Computed values

(100) WRhNi<sub>6</sub> surface (I4/mmm), t<sub>film</sub> = 3.6 Å; r2SCAN+SOC (remark: doubtful: it includes the strain energy of another functional's geometry); surface energy 2.51 J/m²
cadmium polonide (F-43m), neutral antisite Cd on the Po sublattice (CdPo), cadmium-rich, 32 atoms/cell; MS1 (remark: doubtful: it includes the strain energy of another functional's geometry); formation energy 2.04 eV
Sr<sub>4</sub>Mg<sub>3</sub>Ag, thin (110)-oriented layer, about 11 Å thick, orientation given in the ordered crystal's axes, with calcium in place of the outermost strontium; r2SCAN meta-GGA; density of states within about 0.2 eV of the Fermi level 0.870 states/eV per atom
Ge8S3Se5 (P1), neutral Ge vacancy (site 6 of 6), 32-atom cell, from the pure elements; r2SCAN+rVV10; formation energy 1.52 eV
BaAg4Sb2 (P42/mnm); HSEsol; calculated band gap 0.00 eV
Zr<sub>2</sub>Ru<sub>3</sub>NiSi<sub>3</sub> (Amm2); r2SCAN meta-GGA; elastic Debye temperature 409.9 K
(100) La<sub>2</sub>NBi surface (P4/nmm), t<sub>film</sub> = 7.2 Å; BEEF-vdW; electron affinity 3.14 eV
In<sub>3</sub>Al<sub>5</sub>PAs<sub>7</sub> (Cm); vdW-DF2; calculated widest gap near the Fermi level 0.455 eV; calculated gap between filled and empty levels 0.455 eV
NaLiTa<sub>2</sub>S<sub>4</sub> (P-3m1); LDA (VWN); hole mass (harmonic mean over directions) 0.616 m_e
MgCuAs, thin (11-20)-oriented layer, about 8 Å thick, orientation given in the ordered crystal's axes, with zinc in place of the outermost magnesium; r2SCAN meta-GGA; ionization potential 4.67 eV
Rb<sub>6</sub>K<sub>6</sub>Pd<sub>6</sub>SiC<sub>11</sub> (P31m); LC-ωPBE; calculated widest gap near the Fermi level 5.866 eV; calculated gap between filled and empty levels 5.866 eV
(010) MgCd<sub>2</sub>Zn<sub>2</sub>S<sub>5</sub> surface (Cm), t<sub>film</sub> = 3.9 Å; HISS+SOC; ionization potential 7.22 eV
Ta<sub>2</sub>W<sub>2</sub>MoSi<sub>10</sub> (Fmm2), neutral antisite Mo on the Ta sublattice (MoTa) (site 1 of 2), 45 atoms per supercell, pure elements as reference; DFT (PBEsol); formation energy -0.21 eV
(110) Zr<sub>4</sub>AuAg surface (P4/mmm), t<sub>film</sub> = 9.2 Å; PET-OMAD-S (machine-learned potential); surface energy 1.67 J/m²
tetragonal CePd2Si2(100) surface (I4/mmm, tetragonal), 4.1 Å slab; r2SCAN meta-GGA; work function 4.13 eV
ZrSnS<sub>3</sub>Se (Pmn2<sub>1</sub>), ultrathin sheet, 1L; HSE06+D3; calculated band gap 0.97 eV